Compound & Symmetry & System & Theory & Remark & Result \\
\hline
PdTiSi & Pnma & r2SCAN-optimized geometry with lattice parameters b < a < c & HSE & - & average Fermi velocity 2.99 ×10⁵ m/s \\
gaseous PtS2 & - & name: platinum disulfide & ωB97X-D3(BJ) & - & distance from central Pt to ligand S 2.083 Å; θ(S–Pt–S) 153 degrees \\
parallel-plate capacitor of wurtzite-type Al$_{0.67}$Sc$_{0.33}$N(0001) with both Pt(111) plates grounded & - & 8 cation planes thick, ordered alloy with zigzag chains of the rarer cation, fcc Pt strained to fit the film, abrupt single-domain model, with 1/3 H added for each outermost cation at its top interface, at the top electrode & PBEsol with a finer k-mesh on r2SCAN+rVV10 geometries & the same calculation in r2SCAN+rVV10 missed its lab check; includes any change in the interface's bonding & change in electron barrier height on polarisation reversal (pointing away from the electrode minus towards it) -0.11 eV \\
amorphous Si3N4 with 4.3 NH2 and 4.3 NH per nm² & - & reaction NH2* + HCOOH → O2CH* + NH3, 1.16 nm² cell & HSE06-D3(BJ)//r2SCAN+rVV10 & r2SCAN+rVV10 missed its lab check on barriers; its edge-sharing tetrahedra may be unusually reactive; one patch of a glass that a learned potential made; the slab has a lower form & activation energy from the adsorbed state 1.00 eV; saddle-point energy relative to the isolated reactants -0.04 eV \\
first transition state in the aqueous cleavage of the Ti-N bond of Ti(OH)3-NH2 (a cluster model of the oxidised surface of a nitride of Ti) by HF with H3O⁺ & - & 3 further explicit waters, etchant at 1 mol/L, its parts already together, a path on which the metal first binds the new group; at this point: Ti-F forms and 2 H transfers & ωB97M-V/SMD//B3LYP-D4 & - & Wiberg bond index of the Ti–N bond to the leaving group 0.40; intrinsic atomic orbital (IAO) charge on the Ti center 1.41 e; IAO partial charge of the leaving nitrogen atom -0.78 e; Wiberg bond index (WBI) for the incipient Ti–F bond 0.12 \\
gas-phase dissociative electron attachment e⁻ + SnMe3(NC4H8) → SnMe3 + NC4H8⁻ & - & ligand: pyrrolidino & r2SCAN-D4//ωB97X-D3(BJ) & not checked against measurements & reaction threshold energy from thermochemistry at 0 K 1.94 eV \\
gaseous AlMe2(SiMe3) & - & - & PBE0-D3(BJ) & - & distance from the central Al to the ligand C atom 1.963 Å; distance from the central Al to the ligand Si atom 2.473 Å; IAO partial charge of the central Al atom 0.87 e; QTAIM atomic charge q(Al) at the central atom 2.16 e \\
NbCl$_{5}$ adspecies on the Si termination of NbSi$_{2}$(10$\bar{1}$2) & - & - & r2SCAN+rVV10//rev-vdW-DF2 & the same calculation in rev-vdW-DF2 missed its lab check on binding energies & ΔG$_{ads}$ (harmonic approximation, 200 °C, 10 Pa) -1.19 eV; ΔG$_{ads}$ (harmonic approximation, 300 °C, 10 Pa) -0.90 eV; ΔG$_{ads}$ (harmonic approximation, 400 °C, 10 Pa) -0.62 eV \\
elementary step CO$_{2}$* → CO* + O* on O-covered Ir(111) with 9.7 preadsorbed O atoms per nm² & - & simulation cell of 1.03 nm² in the surface plane & optB88-vdW//rev-vdW-DF2 & not checked against measurements; the layer rearranges into a higher form than its reference, and a lower one may exist; the search may have missed a lower arrangement of the layer & reaction energy E$_{rxn}$, non-interacting separate adsorbates 1.17 eV \\
clean α-Al$_{2}$O$_{3}$(0001) slab & - & surface Al atom (bonded to 3 O, and to Cl of the adsorbate; 0.5 Å above the adsorbate-free surface's top heavy atom) beside reacted SiH3Cl (split into SiH3 (on O) and Cl (on Al)), adsorption density 0.73 nm⁻² & r2SCAN+rVV10 & other products may be lower & minimum Al–O bond length 1.75 Å; maximum bond distance r$_{max}$(Al–O) 1.77 Å; Al–Cl bond length to the adsorbate 2.14 Å \\
Hf$_{0.5}$Zr$_{0.5}$O$_{2}$:(La,Nb) in the polar Pca2₁ phase, on 12.5% and 12.5% of cation sites respectively & - & unstressed, a single quasi-random Hf$_{12}$Zr$_{12}$La$_{4}$Nb$_{4}$O$_{64}$ supercell, uniform P reversal in which polar and spacer layers trade places & r2SCAN+rVV10 & - & mean anion displacement between the two polarization states, relative to the cations 0.539 Å; effective charge of an anion over its travel -1.97 e \\
bare TiN(100) & - & reaction Ru(chd)(CO)3 → Ru(chd)(CO)2* + CO* (Ru(chd)(CO)3 = tricarbonyl(1,3-cyclohexadiene)ruthenium) at a full inhibitor layer of acetic acid (bound by AcOH → C2H3O2* + ½ H2; 5.6 per nm²), less one molecule per cell,, 1.78 nm² cell, gas at 10 Pa & transition-state theory on optB88-vdW//r2SCAN+rVV10 & not checked against measurements; from a constrained structure, not a true saddle; its electronic state is in doubt; with estimated vibrations & log10(k$_{rev}$/s⁻¹) at 250 °C 7.4 \\